r²SCAN run on AuInP2 (C2/m) finished: density of states at the Fermi level with spin-orbit coupling = 0.20 per eV per atom
r²SCAN run on PtRh2S4 (Fd-3m) finished: density of states at the Fermi level with spin-orbit coupling = 0.48 per eV per atom, cohesion energy calculated with SO coupling = 4.43 eV/atom
r²SCAN run on Mg3HfPd12 (P4/mmm) finished: density of states at the Fermi level with spin-orbit coupling = 0.81 per eV per atom
r²SCAN run on La4FeAu (C2/c) finished: density of states at the Fermi level with spin-orbit coupling = 0.89 per eV per atom
r²SCAN run on SrCaAgSn (F-43m) finished: density of states at the Fermi level with spin-orbit coupling = 0.55 per eV per atom
r²SCAN run on TiPt6Sn (P4/mmm) finished: density of states at the Fermi level with spin-orbit coupling = 0.29 per eV per atom
r²SCAN run on Hf2Co17 (R-3m) finished: density of states at the Fermi level with spin-orbit coupling = 0.70 per eV per atom, cohesion energy calculated with SO coupling = 4.84 eV/atom
r²SCAN run on Ba3Au5 (Cmcm) finished: density of states at the Fermi level with spin-orbit coupling = 0.39 per eV per atom